DFT results

Task: estimate the HSE06 hybrid DFT result for Rb₃PbF₆ (#14).
Answer: computed E_gap 1.42 eV